DFT results

With transition-state theory on r2SCAN+rVV10, we obtain for the reaction C=C + HBr → C(Br)-CH of one molecule with one C=C bond in a-C:H with a hydrogen content of 36 at.% (simulation cell C96H54) (at one 1.37 Å bond picked for a low product, with the attacked C bonded to 1 H and 2 C, and the double bond's other C to 3 C at angles of 108° and 127° to the bond) (remark: not checked against measurements; the glass is a bond-switching model; other bonds change too; the highest of 2 saddles; the molecule is no longer intact at the start; no tunnelling or back reaction) a base-10 logarithm of the ZPE-inclusive rate prefactor in s⁻¹ at 25 °C of 13.1, a base-10 logarithm of the ZPE-inclusive rate prefactor in s⁻¹ at 400 °C of 12.7 and a base-10 logarithm of the ZPE-inclusive rate prefactor in s⁻¹ at 900 °C of 12.6. With transition-state theory on r2SCAN+rVV10, we obtain for the reaction B-O + HBr → B-Br + H-O of one molecule with one B-O bond in borophosphosilicate glass with a 3:2:14 molar ratio of boron to phosphorus to silicon (model composition Si28B6P4O75) (single site chosen for a low-energy product: bond length 1.35 Å, B under attack bound to 3 O, departing O bound to 1 B and 1 Si with a bond angle of 134°) (remark: not checked against measurements; the glass is a bond-switching model; the attacked bond doesn't fully break; no tunnelling or back reaction) a base-10 logarithm of the ZPE-inclusive rate prefactor in s⁻¹ at 900 °C of 12.5. With transition-state theory on r2SCAN+rVV10, we obtain for the reaction Si-CH3 + H2S → Si-SH + CH4 of one molecule with one Si-CH3 bond in amorphous organosilicate dielectric (SiCOH) averaging 0.33 methyl groups per silicon atom (simulated as Si30C10O55H30) (one typical bond, r = 1.84 Å, θ(Si–C–X) = 107°/113°/114°, nearest neighbors of attacked Si: 3 O and 1 C, of leaving C: 3 H and 1 Si) (remark: not checked against measurements; the glass is a bond-switching model; no tunnelling or back reaction) a base-10 logarithm of the ZPE-inclusive rate prefactor in s⁻¹ at 25 °C of 11.5, a log10 of the rate constant in s⁻¹ from the pre-reaction complex at 400 °C of -9.0, a log₁₀ k_eff (effective rate per bond in s⁻¹, equilibrium with 1 bar gas, 400 °C) of -12.2, a base-10 logarithm of the ZPE-inclusive rate prefactor in s⁻¹ at 400 °C of 11.1, a log10 of the rate constant in s⁻¹ from the pre-reaction complex at 900 °C of -0.6 and a log₁₀ k_eff (effective rate per bond in s⁻¹, equilibrium with 1 bar gas, 900 °C) of -4.6. Calculations on the reaction Ge-Ge + HF → Ge-F + H-Ge of one molecule with one Ge-Ge bond in amorphous phase of GeSe (one 2.62 Å site chosen for a low transition-state energy, attacked Ge having 2 Se and 2 Ge nearest neighbours, leaving Ge having 1 Se and 2 Ge, at angles of 81° and 101° to the bond) with transition-state theory on r2SCAN+rVV10 (remark: not checked against measurements; a learned potential made the glass; other bonds change too; no tunnelling or back reaction) yield a base-10 logarithm of the ZPE-inclusive rate prefactor in s⁻¹ at 25 °C of 14.6, a log10 of the rate constant in s⁻¹ from the pre-reaction complex at 400 °C of 8.7, a log₁₀ k_eff (effective rate per bond in s⁻¹, equilibrium with 1 bar gas, 400 °C) of -0.4, a base-10 logarithm of the ZPE-inclusive rate prefactor in s⁻¹ at 400 °C of 13.8, a log10 of the rate constant in s⁻¹ from the pre-reaction complex at 900 °C of 10.6 and a log₁₀ k_eff (effective rate per bond in s⁻¹, equilibrium with 1 bar gas, 900 °C) of 2.4. With transition-state theory on r2SCAN+rVV10, we obtain for the reaction As-As + HF → As-F + H-As of one molecule with one As-As bond in amorphous phase of As2Se3 (typical single bond, r = 2.52 Å, attacked As (2 Se, 1 As), leaving As (2 Se, 1 As, at 93° and 106° to the bond)) (remark: not checked against measurements; a learned potential made the glass; the highest of 3 saddles; a higher saddle may lie on the way; no tunnelling or back reaction) a base-10 logarithm of the ZPE-inclusive rate prefactor in s⁻¹ at 900 °C of 13.4. With transition-state theory on r2SCAN+rVV10, we obtain for the reaction Si-O + CH3OH → Si-OCH3 + H-O of one molecule with one Si-O bond in organosilicate glass (SiCOH) with 25% of the bridging O atoms replaced by CH2 (Si32C16O48H32 supercell) (site selected as typical, Si–O distance 1.62 Å, first shell of 3 O and 1 C for the attacked Si and 2 Si for the leaving O, Si–O–Si = 133°) (remark: not checked against measurements; the glass is a bond-switching model; the highest of 2 saddles; no tunnelling or back reaction) a base-10 logarithm of the ZPE-inclusive rate prefactor in s⁻¹ at 25 °C of 11.9, a log10 of the rate constant in s⁻¹ from the pre-reaction complex at 400 °C of -7.9, a log₁₀ k_eff (effective rate per bond in s⁻¹, equilibrium with 1 bar gas, 400 °C) of -10.7, a base-10 logarithm of the ZPE-inclusive rate prefactor in s⁻¹ at 400 °C of 11.4, a log10 of the rate constant in s⁻¹ from the pre-reaction complex at 900 °C of 0.2 and a log₁₀ k_eff (effective rate per bond in s⁻¹, equilibrium with 1 bar gas, 900 °C) of -4.5. With transition-state theory on r2SCAN+rVV10, we obtain for the reaction Si-O + CH3OH → Si-OCH3 + H-O of one molecule with one Si-O bond in hydrogen-free silicon oxycarbide glass with 9 atomic percent carbon (simulated as Si42C10O64) (site selected as typical, Si–O distance 1.67 Å, first shell of 3 O and 1 C for the attacked Si and 2 Si for the leaving O, Si–O–Si = 131°) (remark: not checked against measurements; the glass is a bond-switching model; other bonds change too; includes the molecule's move from another atom, where it may react more easily; no tunnelling or back reaction) a base-10 logarithm of the ZPE-inclusive rate prefactor in s⁻¹ at 25 °C of 12.6, a log10 of the rate constant in s⁻¹ from the pre-reaction complex at 400 °C of -6.4, a base-10 logarithm of the ZPE-inclusive rate prefactor in s⁻¹ at 400 °C of 11.9, a log10 of the rate constant in s⁻¹ from the pre-reaction complex at 900 °C of 1.1 and a base-10 logarithm of the ZPE-inclusive rate prefactor in s⁻¹ at 900 °C of 11.6. With transition-state theory on r2SCAN+rVV10, we obtain for the reaction B-C + CH3OH → B-OCH3 + H-C of one molecule with one B-C bond in H-containing amorphous SiBCN (8 at.% H, simulated as Si28B24N54C8H10) (attack on B bonded to 2 N and 1 C, at one 1.53 Å bond chosen for a low-energy TS, the leaving C linked to 2 B and 2 Si with angles of 86°, 113° and 129° to that bond) (remark: not checked against measurements; the glass is a bond-switching model; no tunnelling or back reaction) a base-10 logarithm of the ZPE-inclusive rate prefactor in s⁻¹ at 25 °C of 13.5, a base-10 logarithm of the ZPE-inclusive rate prefactor in s⁻¹ at 400 °C of 12.3 and a base-10 logarithm of the ZPE-inclusive rate prefactor in s⁻¹ at 900 °C of 11.9. With transition-state theory on r2SCAN+rVV10, we obtain for the reaction Si-O + H2S → Si-SH + H-O of one molecule with one Si-O bond in porous organosilicate glass (SiCOH) with two methyl groups to three Si (modelled as Si27C18O45H54) (at one 1.63 Å bond picked for a low transition state, with the attacked Si bonded to 3 O and 1 C, and the leaving O to 2 Si at an angle of 144° to the bond) (remark: not checked against measurements; the glass is a bond-switching model; rough, as the saddle's unstable mode wasn't resolved; no tunnelling or back reaction) a base-10 logarithm of the ZPE-inclusive rate prefactor in s⁻¹ at 25 °C of 10.7, a log10 of the rate constant in s⁻¹ from the pre-reaction complex at 400 °C of -1.9, a log₁₀ k_eff (effective rate per bond in s⁻¹, equilibrium with 1 bar gas, 400 °C) of -7.1, a base-10 logarithm of the ZPE-inclusive rate prefactor in s⁻¹ at 400 °C of 10.8, a log10 of the rate constant in s⁻¹ from the pre-reaction complex at 900 °C of 3.5 and a log₁₀ k_eff (effective rate per bond in s⁻¹, equilibrium with 1 bar gas, 900 °C) of -2.0.